| Compound | Space group | Theory | Largest atomic moment [μB] | Magnetisation [T] |
|---|---|---|---|---|
| NbMoO5 | P-1 | r2SCAN | 0.39 | 0.12 |